Computed values

formula; symmetry; system; functional; result
RuMoN2; P63/mmc; -; MACE-MPA-0 (machine-learned potential); formation energy per atom 0.08 eV atom⁻¹
AlGaIn2O6; R3; -; MACE-MPA-0 (machine-learned potential); bulk modulus B 168 GPa
MnAuSb; I-4m2; -; PBE; formation energy per atom 0.02 eV atom⁻¹
InGa2AlSb4; R3m; -; PET-MAD-S 1.6 (machine-learned potential); formation energy per atom -0.23 eV atom⁻¹
ScTeCl; -; sheet, on the lattice of GaTeCl; PBE; computed energy gap 1.98 eV
ordered Na2Se0.25S0.75; Pm-3m; -; revPBE; hole effective mass (harmonic mean over directions) 0.992 m_0
Sn3MgO4; -; sheet; HSE06; computed energy gap 3.51 eV
LaTe3; -; freestanding sheet; PBEsol; work function 5.46 eV
Bi2SrO6; P-31m; -; PBE; hole effective mass (harmonic mean over directions) 3.742 m_0
Bi2In2Pd3Co3; Pmm2; (010)-plane biaxial strain: +2%, cell clamped out of plane; PBEsol; net magnetization 0.28 μB/atom
orthorhombic CaH2; -; -; PBEsol; hole effective mass (harmonic mean over directions) 1.698 m_0
ordered CdSe0.4Te0.6; I-4m2; -; HSE06; computed direct band gap 1.433 eV